When Ru2CoZr3 (space group P4/mmm, #123) is calculated with r2SCAN (remark: metallic, and in good metals electrons carry most of the heat), the bulk over shear modulus is 2.14, the longitudinal sound speed is 5.64 km/s, the transverse sound speed is 3.02 km/s, the mean sound speed is 3.38 km/s, the Debye temperature is 390 K and the minimum lattice thermal conductivity is 0.98 W/(m K).

When BiCoO5P (space group P21/c, #14) is calculated with r²SCAN+U, the sizes of spin moments (with spin-orbit coupling, Co) is 2.60 μB.

We ran r²SCAN+rVV10 on BiSc3Sb2 (space group C2/c, #15) and found that its formation energy is -1.0 eV per atom.

We ran r2SCAN on Pt5Pd7 (space group C2/m, #12) and found that its electrons per atom (filled shells, Pd 4d) is 9.2, its band centre from the Fermi level (filled shells, Pd 4d) is -2.73 eV, its electrons per atom (filled shells, Pt 5d) is 8.9 and its band centre from the Fermi level (filled shells, Pt 5d) is -3.07 eV.